DFT results

tetragonal Cu2PdZn4 (I4/mmm) was studied in DFT (PBEsol), where its formation energy equals -0.2 eV atom⁻¹. Within HSE12, tetragonal Ba5In (P4/mmm) (+2.4% biaxial strain in the (100) plane, other dimensions held) is found to have a calculated band-gap energy of 0.0 eV.